Calculated properties

NTi (Fm-3m, #225), W diffusion by exchange with a vacancy, on the Ti sublattice, in a pair with one Ti vacancy
functional: optB86b-vdW on r2SCAN geometries
remark: the same calculation in r2SCAN missed its lab check
activation energy of diffusion at a fixed vacancy concentration: 4.22 eV